Computed values

[PBE0@PBE] t-ZrO2, under uniaxial strain of +0.5% in the [110] direction: computed energy band gap = 6.75 eV; vs observed: unstrained ZrO2 (tetragonal, P42/nmc): band gap 5.8 eV
[revPBE] 2H-CuAlO2 [P63/mmc]: computed energy band gap = 1.97 eV